ThTeS (Pnma)
functional: HSE06 under pressure (with r²SCAN+rVV10's cells and pressures)
HSE06 volume deformation potential of the minimum direct band gap: 3.97 eV